We ran ωB97M-V//ωB97X-D3(BJ) on the gas-phase dissociation Co(CO)(NO)(NCMe)⁻ → Co(CO)(NO)⁻ + MeCN (NCMe: acetonitrile) (remark: not checked against measurements; spin-contaminated; the ion is at best metastable) and found that its fragmentation energy at 0 K is -0.19 eV.
When the gas-phase dissociation GaMe(NMe2)⁺ → Ga(NMe2) + CH3⁺ is calculated with ωB97M-V//ωB97X-D3(BJ) (remark: not checked against measurements), the fragmentation energy at 0 K is 4.73 eV.
When the gas-phase dissociation In(NMe2)2⁻ → In(NMe2) + NMe2⁻ is calculated with ωB97M-V//ωB97X-D3(BJ) (remark: not checked against measurements), the fragmentation energy at 0 K is 2.17 eV.
When the gas-phase dissociation W(tBu)F5⁺ (in loosely held pieces) → W(tBu)F4⁺ + F is calculated with ωB97M-V//ωB97X-D3(BJ) (remark: not checked against measurements), the fragmentation energy at 0 K is 4.17 eV.
We ran ωB97M-V//ωB97X-D3(BJ) on the gas-phase dissociation SiH3(CH2tBu)⁺ → SiH2(CH2tBu)⁺ + H (remark: not checked against measurements) and found that its fragmentation energy at 0 K is 1.11 eV.
We ran ωB97M-V//ωB97X-D3(BJ) on the gas-phase dissociation CH2(SiH3)2⁺ → CH2SiH3⁺ (rearranged) + SiH3 (parent molecule: 1,3-disilapropane) (remark: not checked against measurements) and found that its fragmentation energy at 0 K is 0.70 eV.
We ran ωB97M-V//ωB97X-D3(BJ) on the gas-phase dissociation ZrCp2Cl2⁺ → ZrCpCl2 + Cp⁺ (remark: not checked against measurements) and found that its fragmentation energy at 0 K is 3.61 eV.
We ran ωB97M-V//ωB97X-D3(BJ) on the gas-phase dissociation W(SiMe3)F5⁺ (rearranged) → W(SiMe3)F4⁺ + F (remark: not checked against measurements; a ground state's spin is unsure) and found that its fragmentation energy at 0 K is 5.26 eV.
We ran ωB97M-V//ωB97X-D3(BJ) on the gas-phase dissociation nPrCHO⁺ → CH2CH2CHO + CH3⁺ (parent molecule: butanal) (remark: not checked against measurements) and found that its fragmentation energy at 0 K is 3.82 eV.
We ran ωB97M-V//ωB97X-D3(BJ) on the gas-phase reaction WFCl⁻ → WCl⁻ + F (remark: not checked against measurements; a ground state's spin is unsure) and found that its fragmentation energy at 0 K is 6.10 eV.
We ran ωB97M-V//ωB97X-D3(BJ) on the gas-phase reaction HNO⁻ → NH⁻ + O (remark: not checked against measurements) and found that its fragmentation energy at 0 K is 5.18 eV.
When the gas-phase dissociation ZnCl(dmp)⁻ → ZnCl + dmp⁻ (dmp: 3-dimethylaminopropyl) is calculated with ωB97M-V//ωB97X-D3(BJ) (remark: not checked against measurements; the ion is at best metastable; a dipole-bound anion wouldn't show in this basis), the fragmentation energy at 0 K is 3.32 eV.
When the Zr(OH) + Cl⁺ dissociation channel of isolated ZrCl(OH)⁺ is calculated with ωB97M-V//ωB97X-D3(BJ) (remark: not checked against measurements), the fragmentation energy at 0 K is 11.47 eV.
When the gas-phase dissociation Rh(C5Me5)(CO)2⁻ → Rh(C5Me5)(CO)⁻ + CO is calculated with ωB97M-V//ωB97X-D3(BJ) (remark: not checked against measurements), the fragmentation energy at 0 K is 1.20 eV.
We ran ωB97M-V//ωB97X-D3(BJ) on the gas-phase dissociation InH(NMe3)⁺ → In(NMe3)⁺ + H (remark: not checked against measurements) and found that its fragmentation energy at 0 K is 0.70 eV.
When the gas-phase dissociation AlH3(NEtMe2)⁺ → AlH2(NEtMe2)⁺ + H is calculated with ωB97M-V//ωB97X-D3(BJ) (remark: not checked against measurements), the fragmentation energy at 0 K is 0.27 eV.